Calculated properties

According to r²SCAN, the (11-20) surface of hexagonal YPtP [No. 187] (6.1 Å thin film) has a surface energy of 1.5 J/m2.
At the LDA level, the (010) surface of Ti2VSi3 [Amm2] (7.5 Å film) (remark: doubtful: it includes the strain energy of another functional's geometry) shows a surface energy of 2.4 J/m2.